Calculated properties

Hf6NO [P3]; r2SCAN; density: 13.26 g/cm³; mean distance to the nearest neighbour: 2.227 Å; lattice constant a: 5.561 Å; lattice constant c: 15.45 Å
Fe2Sr3O4Br2 [I4/mmm, #139]; HSEsol; largest spin moment on one atom: 3.687 μB
C6H28N6S6Pb2 [P-1, #2]; PBEsol; elastic Debye temperature: 225.7 K
BiSCl [Pnma, #62], lattice fixed to that of BiSBr; r²SCAN+D3(BJ); mean electron mass: 0.75 m_e
BiNaCs2 [P6_3/mmc, #194]; r2SCAN; theoretical band gap: 0.48 eV
C8H6Br2N2 [Pca21]; HSE06+D3; mean electron mass: 1.78 m_e
PbSr3H2 [Cmcm, #63]; r2SCAN; transverse speed of sound in a polycrystal: 2.025 km/s; elastic Debye temperature: 221.1 K
V2ZrSnSe8 [P2/m, #10], at p = 1 GPa; rev-vdW-DF2; density of states within about 0.4 eV of the Fermi level: 0.551 states/eV per atom; spin polarisation near the Fermi level: 56.32 %; largest spin moment on one atom: 1.232 μB
C7H5IO2 [P2_1, #4], at p = 3 GPa; HSE06+D3(BJ) (remark: doubtful); mean electron mass: 3.22 m_e
Cu3Ni6Ru4Co2 [C2/m, #12]; HSE12; theoretical band gap: 0.00 eV
IrN2 [P21/c], -2.25% biaxial strain in the (100) plane; PBEsol; volume: 8.8 Å³/atom
VMnCsF6 [P312, #149]; EV93 (remark: doubtful: the run may have ended in a false, metastable or unconverged electronic or spin state); theoretical band gap: 0.00 eV